Q: What does r2SCAN give for molybdenum at the Σ5 (310)[001] symmetric tilt grain boundary in fcc rhodium (lowest-energy site, one solute atom per 0.91 nm²)?
A: The shortest Mo-Rh distance from the solute is 2.60 Å, the Bader charge of the Mo solute is 1.10 e and the Voronoi volume of the Mo solute is 13.5 Å³.